Task: estimate the r²SCAN+rVV10 result for an isolated slab of 5 cation layers cleaved from bulk Fm-3m fluorite CeO2 parallel to (111) (1 O per face in a 51 Å² surface unit cell, each replaced with 2 Cl) (remark: not checked against measurements).
Answer: surface stress along the cell's 7.67 Å edge (positive if tensile) 0.02 N/m, surface stress perpendicular to the cell's 7.67 Å edge (positive if tensile) 0.03 N/m and magnitude of the shear surface stress along the cell's 7.67 Å edge 0.00 N/m